Compound & Space group & Theory & Electron mobility at 300 K (AMSET) [cm²/(V s)] & Maximum n-type power factor at 300 K (AMSET) [μW/(cm K²)] & Seebeck coefficient calculated with AMSET at 300 K and an electron concentration of 10¹⁹ cm⁻³ [μV K⁻¹] & ZT at optimal n-type doping (T = 300 K, assumed κ$_{L}$) & Electron mobility μ$_{e}$ at 300 K along the second-highest-mobility axis (AMSET) [cm²/(V s)] & Electron POP scattering rate at 300 K (undoped crystal) [per ps] \\
\hline
ordered Mg$_{2.5}$Zn$_{0.5}$Sb$_{2}$ & Pm, monoclinic & AMSET without the carriers' screening of phonons (r2SCAN's bands fitted to HSE06's, with spin-orbit coupling) & 139 & 9.9 & -204 & 0.22 & 156 & 50.7 \\